[r2SCAN shifted to the HSE06 gap] Ac1 O6 Pd1 Ru1 (P-31c): calculated onset above band gap = 0.02 eV, onset of direct absorption at 10 per μm = 2.80 eV, direct absorption at 589 nm = 0.00 per μm, efficiency of an ideal solar cell 0.5 μm thick by direct absorption = 11.8 %
[r2SCAN+rVV10 shifted to the HSE06 gap] As6 Ba3 Si4 (P21/m): calculated onset above band gap = 0.81 eV, onset of direct absorption at 10 per μm = 2.46 eV, direct absorption at 589 nm = 3.5 per μm, efficiency of an ideal solar cell 0.5 μm thick by direct absorption = 13.4 %
[r2SCAN shifted to the HSE06 gap] Bi2 Cl1 Er1 O4 (P4/mmm) (remark: 4f levels left out): calculated onset above band gap = 0.48 eV, onset of direct absorption at 10 per μm = 4.62 eV, direct absorption at 589 nm = 0.00 per μm, efficiency of an ideal solar cell 0.5 μm thick by direct absorption = 4.4 %
[r2SCAN shifted to the HSE06 gap] Bi1 S6 Y3 (P21/m): calculated onset above band gap = 0.22 eV, onset of direct absorption at 10 per μm = 3.42 eV, direct absorption at 589 nm = 0.00 per μm, efficiency of an ideal solar cell 0.5 μm thick by direct absorption = 6.1 %
[r2SCAN shifted to the HSE06 gap] Ag1 Bi2 F8 (C2/m): calculated onset above band gap = 0.16 eV, onset of direct absorption at 10 per μm = 2.00 eV, direct absorption at 589 nm = 18 per μm, efficiency of an ideal solar cell 0.5 μm thick by direct absorption = 21.9 %
[r2SCAN shifted to the HSE06 gap] As1 La3 O3 (C2/m): calculated onset above band gap = 0.13 eV, onset of direct absorption at 10 per μm = 2.19 eV, efficiency of an ideal solar cell 0.5 μm thick by direct absorption = 24.2 %
[r2SCAN shifted to the HSE06 gap] F6 Os1 Rb2 (I4/mmm): calculated onset above band gap = 1.42 eV, onset of direct absorption at 10 per μm = 7.12 eV, direct absorption at 589 nm = 0.00 per μm, efficiency of an ideal solar cell 0.5 μm thick by direct absorption = 0.3 %
[r2SCAN+rVV10 shifted to the HSE06 gap] Hf1 I2 S2 (C2/m): calculated onset above band gap = 0.10 eV, onset of direct absorption at 10 per μm = 2.88 eV, direct absorption at 589 nm = 0.00 per μm, efficiency of an ideal solar cell 0.5 μm thick by direct absorption = 12.4 %
[r2SCAN+rVV10 shifted to the HSE06 gap] Cs4LaPm3Se8 (R-3m) (remark: 4f levels left out): calculated onset above band gap = 0.42 eV, onset of direct absorption at 10 per μm = 3.24 eV, direct absorption at 589 nm = 0.00 per μm, efficiency of an ideal solar cell 0.5 μm thick by direct absorption = 3.6 %
[r2SCAN+rVV10 shifted to the HSE06 gap] In1 Se3 Si1 (C2/m): calculated onset above band gap = 0.45 eV, onset of direct absorption at 10 per μm = 2.36 eV, direct absorption at 589 nm = 2.9 per μm, efficiency of an ideal solar cell 0.5 μm thick by direct absorption = 19.0 %
[r2SCAN+rVV10 shifted to the HSE06 gap] Ce2 Cs2 S3 Te1 (P3m1): calculated onset above band gap = 0.65 eV, onset of direct absorption at 10 per μm = 4.21 eV, direct absorption at 589 nm = 0.00 per μm, efficiency of an ideal solar cell 0.5 μm thick by direct absorption = 5.5 %
[r2SCAN+U+rVV10 shifted to the HSE06 gap] TlMnAuCl6 (C2): calculated onset above band gap = 0.12 eV, onset of direct absorption at 10 per μm = 1.84 eV, direct absorption at 589 nm = 11 per μm, efficiency of an ideal solar cell 0.5 μm thick by direct absorption = 26.0 %
[r2SCAN shifted to the HSE06 gap + SOC] orthorhombic BiSbSe3 (Pnma): calculated onset above band gap = 0.05 eV, onset of direct absorption at 10 per μm = 1.49 eV, direct absorption at 589 nm = 38 per μm, efficiency of an ideal solar cell 0.5 μm thick by direct absorption = 29.4 %
[r2SCAN shifted to the HSE06 gap] Ce2 Hf1 N6 Sr3 (C2/m): calculated onset above band gap = 0.02 eV, onset of direct absorption at 10 per μm = 2.21 eV, direct absorption at 589 nm = 5.9 per μm, efficiency of an ideal solar cell 0.5 μm thick by direct absorption = 24.6 %
[r2SCAN shifted to the HSE06 gap] Y3RuO7 (Amm2): calculated onset above band gap = 0.25 eV, onset of direct absorption at 10 per μm = 3.01 eV, direct absorption at 589 nm = 0.00 per μm, efficiency of an ideal solar cell 0.5 μm thick by direct absorption = 10.2 %
[r2SCAN shifted to the HSE06 gap + SOC] Pb1 S4 Si1 Sr1 (P21/m): calculated onset above band gap = 0.14 eV, onset of direct absorption at 10 per μm = 3.22 eV, direct absorption at 589 nm = 0.00 per μm, efficiency of an ideal solar cell 0.5 μm thick by direct absorption = 7.0 %